Calculated properties

HSE06 hybrid DFT predicts that MgZnGeO$_{4}$ in Imma, no. 74 (in the MgZnSnO$_{4}$ lattice) has a computed smallest direct gap of 3.549 eV. r²SCAN-L gives RuGa$_{2}$ in Fddd, no. 70 (ε$_{biax}$ = -2% in the (100) plane) a computed smallest direct gap of 1.125 eV. HSE06 hybrid DFT gives lead metaantimonate (PbSb$_{2}$O$_{6}$) in C2/m, no. 12 a computed smallest direct gap of 3.788 eV, a hole mass (harmonic mean over directions) of 1.192 m_e, a shear modulus (Hill average) of 45.60 GPa, a Young's modulus (Hill average) of 117.4 GPa, a Poisson's ratio (Hill average) of 0.288 and a longitudinal speed of sound in a polycrystal of 4.811 km/s. HSE06 hybrid DFT gives RbSrCO$_{3}$F in P$\bar{6}$m2, no. 187 (ε$_{biax}$ = -1% in the (10$\bar{1}$0) plane) a computed smallest direct gap of 6.019 eV.